Calculated properties

GGA-PBEsol gives polar orthorhombic (Pca21) ZrO2 with Mg on 3.12% of the cation sites and compensating vacancies on 1.56% of the O sites ((001) film at +2% biaxial strain, one quasi-random Zr31MgO63 cell, single domain, axis 1 the long one and 3 along the polarization as counted from fluorite) (remark: not checked against measurements) an e33 piezoelectric coefficient of -2.00 C m⁻², an e31 piezoelectric coefficient of -2.71 C m⁻², an e32 piezoelectric coefficient of -2.05 C m⁻², an e15 piezoelectric coefficient of -0.52 C m⁻² and an e24 piezoelectric coefficient of 0.58 C m⁻². GGA-PBEsol gives wurtzite GaN co-doped with Ca (16.7% of cation sites) and Hf (16.7% of cation sites) ((0001) film at +2% biaxial strain, one quasi-random Ga32Ca8Hf8N48 cell, single domain) (remark: not checked against measurements) an e33 piezoelectric coefficient of 1.92 C m⁻², an e31 piezoelectric coefficient of -0.37 C m⁻², an e15 piezoelectric coefficient of -0.17 C m⁻² and an e$_{31}$,f of -1.44 C m⁻². DFT-LDA gives vacancy-compensated Sr-doped Pca2₁ HfO$_{2}$, Sr on 6.25% of cation sites and vacancies on 3.12% of O sites ((111) film at -2% biaxial strain, one quasi-random Hf30Sr2O62 cell, single domain, axis 1 the long one and 3 along the polarization as counted from fluorite) (remark: not checked against measurements) an e33 piezoelectric coefficient of -1.88 C m⁻², an e31 piezoelectric coefficient of -0.46 C m⁻², an e32 piezoelectric coefficient of -1.73 C m⁻², an e15 piezoelectric coefficient of 0.02 C m⁻² and an e24 piezoelectric coefficient of 0.63 C m⁻². HSE predicts that vacancy-compensated In-doped Pca2₁ ZrO$_{2}$, In on 12.5% of cation sites and vacancies on 3.12% of O sites (stress-free, one quasi-random Zr28In4O62 cell, single domain, axis 1 the long one and 3 along the polarization as counted from fluorite) (remark: not checked against measurements) has an e33 piezoelectric coefficient of -1.34 C m⁻², an e31 piezoelectric coefficient of -1.85 C m⁻², an e32 piezoelectric coefficient of -1.58 C m⁻², an e15 piezoelectric coefficient of -0.22 C m⁻² and an e24 piezoelectric coefficient of 0.60 C m⁻². HSE gives wurtzite-type GaN with indium substituted on 41.7% of the cation sites (stress-free, one quasi-random Ga28In20N48 cell, single domain) (remark: not checked against measurements) an e33 piezoelectric coefficient of 0.95 C m⁻², an e31 piezoelectric coefficient of -0.48 C m⁻², an e15 piezoelectric coefficient of -0.34 C m⁻² and an e$_{31}$,f of -0.77 C m⁻². DFT-LDA predicts that vacancy-compensated Ca-doped Pca2₁ HfO$_{2}$, Ca on 3.12% of cation sites and vacancies on 1.56% of O sites ((001) film at +2% biaxial strain, one quasi-random Hf31CaO63 cell, single domain, axis 1 the long one and 3 along the polarization as counted from fluorite) (remark: not checked against measurements) has an e33 piezoelectric coefficient of -1.91 C m⁻², an e31 piezoelectric coefficient of -2.05 C m⁻², an e32 piezoelectric coefficient of -1.57 C m⁻², an e15 piezoelectric coefficient of -0.40 C m⁻² and an e24 piezoelectric coefficient of 0.50 C m⁻². r²SCAN+rVV10 gives wurtzite AlN co-doped with Be (4.17% of cation sites) and Ge (4.17% of cation sites) (stress-free, one quasi-random Al44Be2Ge2N48 cell, single domain) (remark: not checked against measurements) an e33 piezoelectric coefficient of 1.44 C m⁻², an e31 piezoelectric coefficient of -0.56 C m⁻², an e15 piezoelectric coefficient of -0.29 C m⁻² and an e$_{31}$,f of -0.96 C m⁻². r²SCAN+rVV10 predicts that wurtzite-type GaN with gadolinium substituted on 50% of the cation sites (stress-free, one quasi-random Ga24Gd24N48 cell, single domain) (remark: not checked against measurements) has an e33 piezoelectric coefficient of 2.20 C m⁻², an e31 piezoelectric coefficient of -0.67 C m⁻², an e15 piezoelectric coefficient of -0.12 C m⁻² and an e$_{31}$,f of -2.14 C m⁻². DFT-LDA gives wurtzite GaN ((0001) film at -2% biaxial strain, single domain) (remark: not checked against measurements) an e33 piezoelectric coefficient of 0.62 C m⁻², an e31 piezoelectric coefficient of -0.66 C m⁻², an e15 piezoelectric coefficient of -0.43 C m⁻² and an e$_{31}$,f of -0.81 C m⁻². r²SCAN+rVV10 gives polar orthorhombic (Pca21) ZrO2 with Sc on 6.25% of the cation sites, compensating vacancies on 1.56% of the O sites and uncompensated vacancies on 1.56% of the O sites (stress-free, one quasi-random Zr30Sc2O62 cell, single domain, axis 1 the long one and 3 along the polarization as counted from fluorite) (remark: not checked against measurements) an e33 piezoelectric coefficient of -1.60 C m⁻², an e31 piezoelectric coefficient of -1.22 C m⁻², an e32 piezoelectric coefficient of -1.62 C m⁻², an e15 piezoelectric coefficient of -0.16 C m⁻² and an e24 piezoelectric coefficient of 0.75 C m⁻². r²SCAN+rVV10 predicts that wurtzite AlN co-doped with Ca (16.7% of cation sites) and Hf (16.7% of cation sites) ((0001) film at +3% biaxial strain, one quasi-random Al32Ca8Hf8N48 cell, single domain) (remark: not checked against measurements) has an e33 piezoelectric coefficient of 2.53 C m⁻², an e31 piezoelectric coefficient of -0.47 C m⁻², an e15 piezoelectric coefficient of -0.11 C m⁻² and an e$_{31}$,f of -2.06 C m⁻². r²SCAN+rVV10 gives wurtzite-type GaN with indium substituted on 33.3% of the cation sites ((0001) film at +2% biaxial strain, one quasi-random Ga32In16N48 cell, single domain) (remark: not checked against measurements) an e33 piezoelectric coefficient of 1.27 C m⁻², an e31 piezoelectric coefficient of -0.33 C m⁻², an e15 piezoelectric coefficient of -0.26 C m⁻² and an e$_{31}$,f of -0.74 C m⁻².